AM05 predicts that Zr2TiNb6 (space group Fmmm) (remark: doubtful: it includes the strain energy of another functional's geometry) has a mixing enthalpy with respect to I4/mmm TiNb2 and I4/mmm ZrNb2 of 12.56 meV/atom.